DFT results

HISS+SOC predicts that ordered Sn0.25Ge0.125Si0.625 in #156 (remark: doubtful) has a calculated Eg of 0.4 eV.
r²SCAN predicts that Ge1 Nb4 V1 in #38 has a mean atomic volume of 17 Å³ per atom.
r²SCAN predicts that Ba2 Cl1 O3 Sc1 in #129 has a min. optical phonon freq. at Γ (imag. as negative) of 43.18 cm⁻¹, an average ε∞ of 3.763, a mean long-wavelength refractive index of 1.940 and a signed birefringence (nε − nω) of -0.011.
GGA-PBEsol gives ordered Mg0.2Cd0.6Hg0.2Se in #160 an E_f of -0.6 eV atom⁻¹.
PET-MAD-S 1.6+D3(BJ) (machine-learned potential) predicts that Ag1 Ba2 Sb1 in #160 has a bulk modulus K of 26 GPa.
vdW-DF3-opt2 predicts that C3 Ge1 Si4 in #8 has a DOS within ~0.4 eV of EF of 0.164 states/eV per atom.
GGA-PBEsol gives Ga2 In5 P7 in #119 (at the lattice parameters of In5Ga2As7) (remark: without LO-TO splitting) a highest phonon wavenumber at q = 0 (without LO–TO splitting) of 309 cm⁻¹.
HSE gives ordered RbCl0.5Br0.5 in #123 (at the lattice parameters of Cs2ClBr) a calculated Eg of 5.3 eV.